Calculated properties

Compound  Space group  Functional  Calculated band gap [eV]
Ca3SnSe4  P2/c  r2SCAN  2.2
Be2GeSiAs4  P21, no. 4  HSE06  1.2
La3Lu2Al3O12  Ia-3d, no. 230  HSE06  5.0
IrGa32As7P24  P-43m, no. 215  r²SCANh  1.9